{"compound": "gas-phase reaction Mo(cyclo[CH2CHCHCHCHCHCH])(CO)2 + HOSiH2OSiH2OH → MoH(cyclo[CH2CHCHCHCHCHCH])(OSiH2OSiH2OH)(CO)2", "system": "second reactant: a molecular model of a pair of neighbouring silanols; surface modeled: silica", "method": "ωB97X-D3(BJ)", "Mo partial charge in the first reactant (Hirshfeld scheme) [e]": 0.37, "reacting H-O bond distance in reactant 2 [Å]": 0.97, "H–O Mayer bond order in the second reactant (reacting bond)": 0.93}
{"compound": "perovskite phase of SrTiO3", "system": "(110) film clamped to the lattice of BaSnO3, space group Cc, pseudocubic axes a ≤ b, single domain at 0 K and fixed strain", "method": "DFT (LDA)", "remark": "the same calculation in r2SCAN+rVV10 missed its lab check; the cell is polar, so this may be a frozen ferroelectric's response; omits the quantum motion that keeps real SrTiO3 non-polar", "Tr(ε_static)/3": 48.5, "out-of-plane ε(0)": 43.8, "zero-frequency relative permittivity along a": 54.1, "static permittivity εb": 54.1, "εc(0)": 37.3}
{"compound": "antipolar orthorhombic (Pbca) Hf0.5Zr0.5O2 with Y on 6.25% of the cation sites and compensating vacancies on 1.56% of the O sites", "system": "stress-free, one quasi-random Hf15Zr15Y2O63 cell", "method": "DFT-r2SCAN", "remark": "not checked against measurements", "energy relative to the polar orthorhombic Pca2_1 phase [meV per formula unit]": -9.2}
{"compound": "paired Sc_Al and V_N at the 180° DW on (10-10) in wz-AlN", "system": "zigzag IDB*, q = +1, defect sites (0.333, 0.667, 0) and (-0.333, 0.333, 0) in the nonpolar parent cell, 1 defect per 185 Å²", "method": "HSE06 on r²SCAN+rVV10 geometries", "remark": "not checked against measurements; uncorrected for its images' field, which can attract the wall", "defect–domain-wall binding energy (positive = attractive) [eV]": 0.347, "energy difference between the two domains (absolute value) [eV]": 0.000}
{"compound": "BN", "space_group": "F-43m", "system": "As on B's site, neutral, 1e20 defects/cm³", "method": "HSE06 (partly with r²SCAN force constants) + T-matrix and Boltzmann transport", "remark": "the same calculation in r2SCAN missed its lab check; from a small supercell, whose images affect the defect strongly", "lattice thermal conductivity at 300 K with defect scattering from the mass difference only [W m-1 K-1]": 376, "LTC at 300 K with the defect modelled solely by changes in interatomic force constants [W m-1 K-1]": 395}
{"compound": "non-crystalline AlN", "system": "reaction Al-N + HCl → Al-Cl + H-N of one molecule with one Al-N bond, single representative site, r(Al–N) = 1.89 Å, 4 N on the attacked Al, 4 Al on the leaving N, angles to the bond 100°/121°/122°", "method": "r²SCAN+rVV10", "remark": "this method missed its lab check on reaction energies; a learned potential made the glass; other bonds change too; the search is unsure in glasses with a metal; the molecule falls apart with no barrier; the attacked bond doesn't fully break", "reaction Gibbs energy at 25 °C and 1 bar partial pressure of each gas [eV]": 3.12, "reaction Gibbs energy at 400 °C and 1 bar partial pressure of each gas [eV]": 3.77, "reaction Gibbs energy at 900 °C and 1 bar partial pressure of each gas [eV]": 4.62}
{"compound": "the reaction NH2N* → NHN* + H* on N/Ti-terminated TiN(100)", "method": "harmonic transition-state theory on RPBE//rev-vdW-DF2", "log₁₀ of the forward rate constant kf (s⁻¹) at 200 °C": 2.7, "log₁₀ of the forward rate constant kf (s⁻¹) at 300 °C": 4.4, "log₁₀ of the forward rate constant kf (s⁻¹) at 400 °C": 5.7, "log10(k_rev/s⁻¹) at 300 °C, per site at unit coverages": 5.2}
{"compound": "diffusion of the Ni self-interstitial along the coincidence interface of Si-terminated NiSi2(111) with Si-terminated 3C-SiC(111)", "system": "matched at 9:13 surface cells, rotated by 13.9°, SiC strained by 2.9% and 2.9%", "method": "DFT-r2SCAN", "remark": "this method missed its lab check; an idealized interface; the defect's lowest form includes an antisite, and might come apart", "defect segregation energy with respect to bulk NiSi2 (negative = bound) [eV]": -1.60}
{"compound": "Ge(100)-(2×1) slab fully Cl-capped at the dimers, one Cl per dimer atom", "system": "etch step (*Ge)GeCl3 → *GeCl + GeCl2(g) (GeCl2 leaving; once the site has reacted with 2 Cl2), 1.28 nm^2 surface supercell", "method": "HSE06-D3(BJ)//r²SCAN+rVV10 with a ωB97M-V cluster correction", "remark": "not checked against measurements; includes the strain of a crowded layer", "ΔE_rxn (to adsorbed products) [eV]": -0.20}
{"compound": "ligand redistribution MoO2I2(g) + SiH(CH3)3(g) → MoH(O)2I(g) + SiI(CH3)3(g)", "method": "ωB97X-D3(BJ)", "reaction entropy ΔSr (298 K, 1 bar) [J/(mol K)]": 9.8, "zero-point energy correction to the reaction enthalpy [kJ mol⁻¹]": -1.9}
{"compound": "Cr23C6-type B6Co23", "method": "RPBE//rev-vdW-DF2", "remark": "not checked against measurements; a lower electronic state may exist", "ΔHf [eV per atom]": -0.14}
{"compound": "the reaction SiH(CH3)3* → SiH(CH3)2* + CH3* on Ir(111)", "method": "RPBE//rev-vdW-DF2", "remark": "it probably has a faster way to split", "transition-state energy referenced to the vapor-phase reactant [eV]": 1.71}
{"compound": "gas-phase DEA reaction InCl(OH)2 + e⁻ → In(OH)2⁻ + Cl", "method": "r²SCAN-D4//ωB97X-D3(BJ)", "remark": "not checked against measurements", "0 K thermochemical limit for the reaction [eV]": 1.41}
{"compound": "dissociation of MoO(HCl)NCl* into MoONCl* and HCl* on Mo/N-terminated β-Mo2N(001)", "method": "rev-vdW-DF2", "remark": "this method puts whole depositions too far uphill; a bond is so stretched that an adsorbate may be little more than its pieces", "ΔEr (each adsorbed species calculated separately) [eV]": -0.05}
{"compound": "gaseous Ir(EtCp)(C2H4)", "system": "name: (ethylcyclopentadienyl)(ethylene)iridium", "method": "ωB97M-V without VV10//ωB97X-D3(BJ)", "molecular dipole moment [D]": 1.82}
{"compound": "Br atom transfer from adsorbed SiBrCl3 to the Si-terminated NbSi2(10-12) surface, leaving SiCl3*", "method": "RPBE//rev-vdW-DF2", "remark": "not checked against measurements", "ΔEr (each adsorbed species calculated separately) [eV]": -0.74}
{"compound": "amorphous Ga-Zn-O with Ga:Zn = 5:1", "system": "O atom (bonded to 3 Ga at 1.86 to 1.94 Å), pristine, quenched model 2", "method": "DFT-r2SCAN", "remark": "such values missed their lab check; a learned potential made the glass", "NQCC C_Q for ¹⁷O [MHz]": 6.28, "EFG asymmetry parameter η": 0.28}
{"compound": "ligand redistribution SnCl2(g) + Zn(C2H5)2(g) → Sn(C2H5)Cl(g) + Zn(C2H5)Cl(g)", "method": "collision-limit rate theory on PBE0-D3(BJ)//ωB97X-D3(BJ)", "remark": "not checked against measurements; no saddle was found, and the real rate may be far lower", "log10 of an upper bound on the high-pressure-limit rate coefficient in cm³ molecule⁻¹ s⁻¹ at 100 °C": -9.6, "log10 of an upper bound on the high-pressure-limit rate coefficient in cm³ molecule⁻¹ s⁻¹ at 200 °C": -9.6, "log10 of an upper bound on the high-pressure-limit rate coefficient in cm³ molecule⁻¹ s⁻¹ at 300 °C": -9.5, "log10 of an upper bound on the high-pressure-limit rate coefficient in cm³ molecule⁻¹ s⁻¹ at 400 °C": -9.5}
{"compound": "symmetric [1-210] tilt GB on the (20-23) plane in hcp Ti", "method": "DFT-PBEsol", "remark": "the same calculation in r2SCAN missed its lab check", "GB energy [J m⁻²]": 0.635}
{"compound": "the transition state for diffusion of H into the Ru(0001) surface", "system": "the most weakly bound atom of an adsorbed layer of 10.5 H atoms/nm² (6 per cell), with the others left on the surface, between its most stable site up to 2.15 Å deep and that 2.15 to 4.3 Å deep", "method": "rev-vdW-DF2", "maximum host-atom displacement induced by all H atoms in the cell [Å]": 0.11, "E_strain of the host lattice (whole cell, due to all H atoms) [eV]": 0.45}
{"compound": "polar orthorhombic (Pca21) Hf0.5Zr0.5O2 with Ga on 6.25% of the cation sites and compensating vacancies on 1.56% of the O sites", "system": "(001) film at -1% biaxial strain, one quasi-random Hf15Zr15Ga2O63 cell, lowest unconstrained path found for polarization reversal in 32 formula units", "method": "DFT-PBEsol", "remark": "not checked against measurements", "energy barrier to polarisation reversal, ΔEb [meV per formula unit]": 30.2}
{"compound": "amorphous In-Ga-O with In:Ga = 1:1", "system": "Ga atom (bonded to 4 O at 1.81 to 1.87 Å), pristine, quenched model 4", "method": "DFT-r2SCAN", "remark": "such values missed their lab check; a learned potential made the glass", "C_Q(⁷¹Ga) [MHz]": -12.0, "EFG asymmetry parameter η": 0.48}
{"compound": "interstitial Na in amorphous Si2N2O", "system": "q = +1 e, averaged over the simulation cells", "method": "DD-PBE0 on r²SCAN geometries", "remark": "not checked against measurements; a learned potential made the glass; the guest binds to a flaw of the glass in some cells", "Em for migration 10 Å away from the lowest-energy site [eV]": 2.42}
{"compound": "clean (110) facet of Mo", "system": "reaction MoO2Cl2 → MoOCl2* + O* at a full inhibitor layer of aniline (bound by aniline → C6H6N* + ½ H2; 2.6 per nm²), 1.54 nm² periodic slab, gas held at 10 Pa", "method": "transition-state theory on optB88-vdW//r²SCAN+rVV10", "remark": "not checked against measurements; the adsorbed precursor is ionized, so this holds only at about one per cell; the inhibitors move aside, over an unknown barrier; the product can fall back, so it assumes a further step that takes 1 s; with estimated vibrations", "log10 of the net rate per site in s⁻¹ at 250 °C, for this reaction in the absence of competing ones": -8.5, "log10 of the net rate per site in s⁻¹ at 400 °C, for this reaction in the absence of competing ones": -9.8, "log10 of the net rate per site in s⁻¹ at 550 °C, for this reaction in the absence of competing ones": -10.6}